Mn₂Al₂PbSi in P4mm, no. 99, treated as non-magnetic by DFT-PBEsol (remark: doubtful: it includes the strain energy of another functional's geometry) → total energy relative to the ferromagnetically initialized calculation 166.6 meV per Mn atom
wurtzite manganese monoxide, magnetic moments reversed on every other (112̄0) plane by LAK (remark: doubtful: it includes the strain energy of another functional's geometry) → total energy relative to the ferromagnetically initialized calculation -72.21 meV per Mn atom
2H-BaMnO3 in P63/mmc, no spin by DFT-PBE → total energy relative to the ferromagnetically initialized calculation 692.0 meV per Mn atom
Cu3Au-type MnPt₃, magnetic moments reversed on every other (110) plane by DFT-PBE (remark: doubtful: it includes the strain energy of another functional's geometry) → total energy relative to the ferromagnetically initialized calculation 23.85 meV per Mn atom